Simulation summary

Formula, Symmetry, Method, Formation energy per atom [eV per atom]
BaIrBi3, Pmn21, r²SCAN+rVV10, -0.40
ordered RbI0.25Cl0.75, I4/mmm, r²SCAN+rVV10, -2.10